Within r2SCAN+rVV10, a loss peak (mostly the O-H stretch of hydrogen-bonded OH bonded to Si) in the infrared difference spectrum (after less before, reacting groups only, field normal to the surface, 20 cm-1 line width) of the step O-H* + SiH3(NiPr2) → O-SiH3* + HNiPr2 on OH-terminated amorphous SiO2 (4.1 OH nm⁻²) (in-plane cell area of 1.5 nm²) (remark: such values missed their lab check in r2SCAN+rVV10; one small patch, and a learned potential made the glass; the product may have lower forms) is found to have a harmonic frequency of 3516 cm^-1.